Computed values

Formula; System; Functional; Remark; Marcus activation energy for electron capture by the defect in charge state 0 [eV]
diamond cubic Si; Pd(Si)–H(i), net spin 1 μB at charge 0 and 0 μB at charge -1; HISS; "the spin is unsure; a lower electronic state was found; one vibration describes it poorly; other motions may carry the capture; such barriers missed their lab check, and real ones can be far lower"; 0.04